Computed values

Formula & Symmetry & Case & Method & Remark & Result \\
\hline
reaction RuO(dmpd)* → Ru(dmpd)* + O* on Ru(0001) & - & dmpd: 2,4-dimethylpentadienyl & rev-vdW-DF2 & this method missed its lab check; the barrier may be far too high, as the path may not begin at the reactant's lowest pose & intrinsic activation energy of the surface step, from the adsorbed reactant 0.36 eV \\
the reaction H2* → 2 H* on Si-terminated MnP-type RhSi(011) (axes b < a < c) & - & - & harmonic transition-state theory on rev-vdW-DF2 & this method missed its lab check on barriers; DFT didn't follow the whole path & log10 of the forward rate coefficient in s⁻¹ at 200 °C 8.6; log10 of the forward rate coefficient in s⁻¹ at 300 °C 8.8; log10 of the forward rate coefficient in s⁻¹ at 400 °C 9.0; log10 of the reverse rate constant in s⁻¹ at 300 °C, per site at unit coverages 7.7; log10 of the reactive sticking probability at 300 °C -2.9 \\
RuAl (ruthenium aluminide) & #221 & nitrogen in an interstitial position, most favorable position, N surrounded by 2 Al and 4 Ru atoms, with respect to N in gaseous N$_2$ & RPBE on rescaled r²SCAN geometries & not checked against measurements & solution energy E$_{sol}$ excluding zero-point energy 1.01 eV; zero-point-corrected dissolution energy (zero-point term from r²SCAN) 1.04 eV \\
Ir on Zr's site in amorphous Zr41Si11N48 & - & mean over sites & PBEsol on r²SCAN geometries & not checked against measurements; a learned potential made the glass; some hops don't start from their lowest state; other atoms move most in some hops; sites were chosen for an easy hop of the host's atom & activation barrier for a jump into an adjacent vacant Zr site 1.66 eV \\
CH$_2$N(CH$_2$)CH$_2$C(CH$_2$)O* → CH$_2$C(CH$_2$)O* + CH$_2$NCH$_2$* on Cu(111) & - & - & rev-vdW-DF2 & not checked against measurements & ΔE of reaction with adsorbates at infinite separation -0.03 eV \\
[Ga(H$_2$O)$_6$]³⁺(aq) + C$_2$H$_2$N$_3$⁻(aq) ⇌ [Ga(C$_2$H$_3$N$_3$)(OH)(H$_2$O)$_4$]²⁺(aq) + H$_2$O & - & ligand, in any protonation state: 1,2,3-triazole & LC-ωPBE-D3(BJ)/SMD//B3LYP-D4 with no outer waters & the same calculation in ωB97M-V/SMD missed its lab check; the method's mean absolute error on like measurements is 8.8 log units & lg K for complex formation at 25 °C 19.6 \\
gaseous [BCl2(OEt)]2 & - & - & PBE0-D3(BJ) & - & distance from the central B to the ligand Cl atom 1.803 angstrom; distance from the central B to the ligand O atom 1.516 angstrom; IAO net atomic charge on the central boron atom 0.34 e; Bader partial charge on the B centre 2.20 e; through-space distance between the two central atoms 2.195 angstrom \\
dissociation of adsorbed AlCl into adsorbed Al and adsorbed Cl on Al/Rh-terminated RhAl(110) & - & - & optB88-vdW//rev-vdW-DF2 & the same calculation in rev-vdW-DF2 missed its lab check & intrinsic activation energy of the surface step, from the adsorbed reactant 0.96 eV; transition-state level on the energy profile, with the gas-phase reactant as zero -2.00 eV \\
an isolated pair of neutral Sc and Ag atoms & - & lowest electronic state found, spin-unrestricted & scalar-relativistic r²SCAN & - & twice the total spin projection (2S_z) at 2.2 Å 2; twice the total spin projection (2S_z) at 2.4 Å 2 \\
4H-silicon carbide & - & zinc substituting for silicon, at the 2b Wyckoff position with 4 C nearest neighbours, average distance 1.89 Å & HSE06 & - & closest zinc–carbon distance, charge state -2 2.04 angstrom; displacement of Zn from the lattice site in charge state -2 0.01 angstrom \\
hydroxylated α-Al$_2$O$_3$(0001) slab carrying 15.3 bridging OH groups per square nanometer of surface & - & Ge atom (bonded to 2 H, and to O of the surface) of intact adsorbed GeH2, surface coverage 0.73 nm⁻² & HSE06 ΔSCF on r²SCAN+rVV10 geometries & its lab check passed, but had no case like this; a 3p hole stands in for the 3d one & Ge 3d5/2 XPS peak position on a binding-energy scale zeroed at the adsorbate-free surface's vacuum level and calibrated with one measured line 34.08 eV \\
the reaction CH3CH2OH* + Cl* → CH3CH2O* + HCl* on Ir(111) & - & - & rev-vdW-DF2 & not checked against measurements & ΔE of reaction with adsorbates at infinite separation 1.27 eV \\
3-atom Co cluster adsorbed on F-passivated Si(100)-2×1, one F bonded to every dimer atom & - & lowest-energy structure found, surface reactions included & rev-vdW-DF2 & the same calculation in r2SCAN+rVV10 missed its lab check; an atom lies within the surface; it reacts with the surface, and a lower structure may well be missing & E$_b$ = [n E$_{adatom}$/slab − E$_{cluster}$/slab − (n − 1) E$_{slab}$]/n -0.18 eV; formation energy per atom relative to the bulk metal 1.14 eV; per-atom atomization energy of the supported cluster, to free atoms and the bare surface 4.03 eV \\
one Ni atom on a perfect GaS monolayer without a substrate & - & - & rev-vdW-DF2 on r²SCAN+rVV10 geometries & the same calculation in r2SCAN+rVV10 missed its lab check & E$_{bind}$ at the most favourable binding site, free-atom reference, positive when bound 3.92 eV; penetration transition-state energy vs. free atom -2.32 eV \\
a single Co adatom on Co(0001) with Si in a quarter of its top layer & - & - & transition-state theory on RPBE & not checked against measurements; the added element's arrangement is assumed; only a scale, as the barrier is under 3 kT & jump rate per path along the easiest diffusion direction at 250 °C 1.8e+11 s⁻¹; jump rate per path along the easiest diffusion direction at 400 °C 3.4e+11 s⁻¹ \\
low-density non-crystalline InGaZnO$_4$ (mass density 5.53 g/cm³) & - & In atom (bonded to 4 O at 2.03 to 2.10 Å), melt-quench model no. 6, without defects & LAK on r²SCAN geometries & such values missed their lab check, which had only other elements; a learned potential made the glass; the sign means little, as η is near 1 & ¹¹⁵In NQCC (C_Q) -126 MHz \\
a-HfO$_2$/a-In$_3$GaZn$_2$O$_8$ interface with a nearby oxygen vacancy & - & site with 3 In and 1 Zn neighbors in amorphous In$_3$GaZn$_2$O$_8$, 2.8 Å away from interface 2, electron chemical potential at the a-In$_3$GaZn$_2$O$_8$ VBM, with respect to O$_2$ molecules & HISS & one site in one model; not checked against measurements & defect formation energy in charge state +1 1.66 eV; defect formation energy in charge state 0 4.37 eV \\
Si(OSiH$_3$)$_3$–OSiH$_3$ + H2O (aqueous Si–O cleavage, SiO$_2$ cluster model) & - & pure water, 3 explicit water molecules added, via the associative pathway & r²SCAN-D4/SMD//B3LYP-D4 & this method missed its lab check; in ωB97M-V/SMD it lies below a neighboring minimum, so is no barrier from that side & Gibbs energy of activation Δ‡G for TS1 measured from the isolated reactants (formation of the Si-O bond, 25 °C) 59.1 kJ/mol; Gibbs free energy of the second transition state (H transfer) relative to the separated reactants at 25 °C 73.1 kJ/mol; Gibbs energy of the third activated complex (breaking of the Si-O bond and transfer of H) minus that of the separated reactants at 25 °C 70.5 kJ/mol \\
a-InGaZnO (In:Ga:Zn = 4:1:1) & - & In atom (bonded to 6 O; 3.77 Å from the defect) at an O vacancy (charge 0; the missing O was bonded to 3 In and 1 Ga; nearest metals Ga at 1.5 Å, In at 1.8 Å, In at 2.3 Å, In at 2.8 Å and In at 3.8 Å) & HSE06 on r²SCAN geometries & such values missed their lab check, which had only other elements; a learned potential made the glass & ¹¹⁵In NQCC (C_Q) 282 MHz \\
Pd$_2$Ta & #71 & (011) surface orientation, in-plane transport direction orthogonal to [100], no grain boundaries, purely diffuse surface scattering & r²SCAN + a Boltzmann size-effect model & not checked against measurements; its bulk resistivity comes from a calculation that missed its lab check & resistivity of a 5 nm wide square wire at 295 K 67.5 uOhm cm; resistivity of a 10 nm wide square wire at 295 K 47.5 uOhm cm; resistivity of a 20 nm wide square wire at 295 K 37.1 uOhm cm \\
a vacancy of S beside a vacancy of S across the layer in free-standing monolayer GeS (puckered) & - & - & r²SCAN+rVV10 & an unsure charge correction; such values missed their lab check & (+2/+1) defect level above the top of the valence band -0.74 eV; (+2/+1) defect level below the bottom of the conduction band 2.72 eV; Fermi-level position of the +2/+1 charge-state transition, with the vacuum level as zero -6.07 eV; (-1/-2) defect level above the top of the valence band 2.05 eV; (-1/-2) defect level below the bottom of the conduction band -0.07 eV; Fermi-level position of the -1/-2 charge-state transition, with the vacuum level as zero -3.29 eV \\
In-Zn-O in the amorphous phase (In:Zn at. ratio 1:1) & - & In atom (bonded to 6 O; 3.62 Å from the defect) at interstitial H (charge -1; as H on metal; nearest metals Zn at 1.7 Å, In at 1.9 Å, Zn at 2.5 Å, Zn at 3.2 Å and In at 3.3 Å) & r²SCAN & such values missed their lab check, which had only other elements; a learned potential made the glass; usually not the lowest form at this charge & ¹¹⁵In NQCC (C_Q) 24 MHz; quadrupolar asymmetry parameter η$_Q$ 0.73 \\
first transition state in the aqueous cleavage of the Si-O bond of Si(OH)2F-OSiH3 (a cluster model of SiO2) by HF with acetic acid & - & 3 further explicit waters, etchant at 1 mol/L, its parts already together, associative path; at this point: Si-F forms & ωB97M-V/SMD//B3LYP-D4 & - & Wiberg index of the scissile Si–O bond to the leaving group 0.75; IAO net charge q(Si) of the central atom 1.97 e; leaving-oxygen IAO charge -1.01 e; Wiberg bond index of the forming Si–F bond 0.14 \\
the Σ59 (7-13)[11-2] symmetric tilt grain boundary in rock-salt TaC & - & - & r²SCAN & - & shortest C-C contact 1.49 angstrom; closest C-Ta approach 2.07 angstrom; shortest Ta-Ta contact 2.75 angstrom \\